First-principles data

[PET-OMat-S (machine-learned potential)] chalcopyrite CdGeAs2 (I-42d, No. 122), Bi replacing Ge, sublattice concentration 1/10: substitutional energy = 0.96 eV
[MS1] tetragonal TiNiAl2(110) surface (P4/mmm, No. 123), 8.0 Å thick layer: density of states N(E) averaged over approximately E_F ± 0.2 eV = 0.677 states/eV per atom
[PBEsol] SrCu2O2 (I41/amd), Sc substituting for Cu, 1 in 12: substitutional energy = -1.09 eV
[HSE06] TaRuGe (P-6m2) (remark: doubtful: it includes the strain energy of another functional's geometry): ΔH_f = -0.49 eV per atom